Computed values

zinc-blende AlN by DFT-r2SCAN → bulk modulus K 213 GPa; vs measured: AlN (wurtzite, P63mc): bulk modulus = 202 GPa
orthorhombic Ag₃Li₃Sn₂ (Pmm2) by PET-OMAD-S (machine-learned potential) → bulk modulus K 59 GPa
orthorhombic AgCl₂Li (Pmn2₁) by DFT-r2SCAN → bulk modulus K 26 GPa
B2 RuTi (Pm-3m) by PET-OMat-S (machine-learned potential) → bulk modulus K 206 GPa
hexagonal S₃W (P6/mmm) by DFT-PBE → bulk modulus K 75 GPa
cubic Co₂FeSi (Fm3̄m) by DFT-PBE → bulk modulus K 204 GPa
trigonal Hf₂SSe₃ (P3m1) by PET-MAD-S 1.6+D3(BJ) (machine-learned potential) → bulk modulus K 35 GPa
orthorhombic Ag₂Cu₇In₂Ni (Pmm2) by MACE-MPA-0 (machine-learned potential) → bulk modulus K 107 GPa